Calculated properties

Calculations on a Ga atom (bonded to 1 O at 1.89 Å and 3 N at 1.91 to 2.00 Å; bonded to the added O; 1.3 Å into the GaN from the interface at the N face (000-1) of GaN) at an N dangling bond (backed by three Ga) with O in place of the N (charge 0; 1.0 Å into the GaN from the interface at the N face (000-1) of GaN) in a stack of SiO2 on polar-face GaN with PBEsol ΔSCF on HSE06 geometries (remark: atoms' shifts narrowly missed their lab check; one small model of the interface) yield a ΔE_B(Ga 2p) relative to the same atom in the defect-free system of 0.21 eV, an initial-state Ga 2p binding energy shift relative to the same atom in the defect-free structure of 0.11 eV and a final-state component of the Ga 2p CLS vs. the same atom in the defect-free cell of 0.10 eV.

Calculations on a Ga atom (bonded to 3 N at 1.94 Å; 2.0 Å from the defect's centre; 3.5 Å into the Al0.25Ga0.75N from the interface at the N face (000-1) of GaN) at an N vacancy (charge +1; 4.1 Å into the Al0.25Ga0.75N from the interface at the N face (000-1) of GaN) in a stack of Al0.25Ga0.75N grown pseudomorphically on GaN(0001) with HSE06 ΔSCF (remark: atoms' shifts narrowly missed their lab check; one small model of the interface; the alloy is an ordered stand-in; includes this model's interface dipole) yield a Ga 2p XPS chemical shift relative to the average binding energy inside defect-free GaN of 0.64 eV.

With HSE06 ΔSCF on r2SCAN geometries, we obtain for a Ga atom (with a share of the trapped electrons; neighbours O at 1.88, 1.92 and 2.06 Å; nearest metal Ga at 2.47 Å; 1.7 Å from the defect) at an O vacancy holding one H (charge -1; as H on metal; the missing O was bonded to 2 Ga and 1 Zn; nearest metals Ga at 1.3 Å, Ga at 1.7 Å, Zn at 2.1 Å, Ga at 3.0 Å and Ga at 3.5 Å) in amorphous 1:4:1 indium-gallium-zinc oxide (remark: not checked against measurements; a learned potential made the glass; metals trap two of the electrons, and in HSE06 such forms are almost never as stable as charge +1; without the cell's charged background, about 0.2 eV higher per unit of positive charge) a gallium 2p core-level binding energy minus its mean value in the film without defects of -0.64 eV.

With HSE06 ΔSCF on r2SCAN geometries, we obtain for a Ga atom (with a share of the trapped electrons; neighbours O at 1.87, 1.91, 1.96 and 1.99 Å; nearest metal Ga at 2.64 Å; 1.67 Å from the defect) at an O vacancy (charge 0; the missing O was bonded to 3 Ga; nearest metals Ga at 1.7 Å, Ga at 1.7 Å, Ga at 2.1 Å, Ga at 3.1 Å and Ga at 3.2 Å) in Ga2O3 with an amorphous structure (remark: not checked against measurements; a learned potential made the glass) a gallium 2p core-level binding energy minus its mean value in the film without defects of -0.93 eV.